r2SCAN gives tetragonal BaAuZn2Ge(103) (space group I4mm, tetragonal) (remark: on the second side of (103), N next to Ba, H to Ge) an energy of NH3's fragments side by side in r2SCAN of 0.01 eV.
r2SCAN gives orthorhombic NaZr3N4(021) (space group Cmmm, orthorhombic) (remark: on (021), N next to Zr, H to N) an energy of NH3's fragments side by side in r2SCAN of -0.60 eV.
r2SCAN gives orthorhombic TiCoSi(101) (space group Pnma, orthorhombic) (remark: on (101), next to Co and Ti) an energy of NH3's fragments side by side in r2SCAN of -2.64 eV.
r2SCAN predicts that the (211) surface of cubic perovskite SrFeO3 (space group Pm-3m) (remark: on (211), N next to Fe, H to O) has an energy of NH3's fragments side by side in r2SCAN of -0.93 eV.
r2SCAN predicts that orthorhombic Dy3Sb2Te(010) (space group Immm, orthorhombic) (remark: on (010), next to Dy) has an energy of NH3's fragments side by side in r2SCAN of 0.15 eV.
r2SCAN gives the (11-20) surface of Ca2Ag12Ga5 (space group R-3m) (remark: on the Ca2Ag2Ga3 side of (11−20), N next to Ca, H to Ag) an energy of NH3's fragments side by side in r2SCAN of -1.17 eV.
r2SCAN predicts that cubic Cu3AsS4(111) (space group P-43m, cubic) (remark: on the S side of (111), next to S) has an energy of NH3's fragments side by side in r2SCAN of 0.76 eV.
r2SCAN gives orthorhombic NaBa3O(011) (space group Amm2, orthorhombic) (remark: on the Ba side of (011), N next to Ba, H to O) an energy of NH3's fragments side by side in r2SCAN of -0.28 eV.
r2SCAN predicts that orthorhombic ScIn2(010) (space group Cmmm, orthorhombic) (remark: on (010), N next to In and Sc, H to Sc) has an energy of NH3's fragments side by side in r2SCAN of -0.96 eV.
r2SCAN gives orthorhombic Ta3Al(001) (space group Cmcm, orthorhombic) (remark: on (001), N next to Ta, H to Al and Ta) an energy of NH3's fragments side by side in r2SCAN of -1.95 eV.
r2SCAN gives cubic Eu3PbO(100) (space group Pm-3m, cubic) (remark: on the Eu2O side of (100), N next to Eu, H to O) an energy of NH3's fragments side by side in r2SCAN of 0.12 eV.
r2SCAN gives orthorhombic SrCa2Ag(010) (space group Cmcm, orthorhombic) (remark: on (010), next to Ca) an energy of NH3's fragments side by side in r2SCAN of -1.87 eV.
r2SCAN gives tetragonal CeMnSi(001) (space group P4/nmm, tetragonal) (remark: on (001), next to Ce) an energy of NH3's fragments side by side in r2SCAN of -1.76 eV.
r2SCAN gives tetragonal Th2Co2Tl(201) (space group P4/mbm, tetragonal) (remark: on (201), next to Co and Th) an energy of NH3's fragments side by side in r2SCAN of -1.56 eV.
r2SCAN predicts that the (001) surface of La4CoBi2 (space group I4/mmm) (remark: on (001), next to La) has an energy of NH3's fragments side by side in r2SCAN of -0.07 eV.
r2SCAN predicts that antiperovskite Mn3ZnN(100) (remark: on the MnZn side of (100), next to Mn and Zn) has an energy of NH3's fragments side by side in r2SCAN of -0.85 eV.